## cleavage of hydrogen from surface-bound CH3C(CH)CH3, with CH3C(C)CH3 and H both staying adsorbed, on Mo5Si3(110) terminated by silicon
optB88-vdW//rev-vdW-DF2 results
remark: the same calculation in rev-vdW-DF2 missed its lab check
forward barrier E_a,fwd, referenced to the adsorbed reactant: 0.80 eV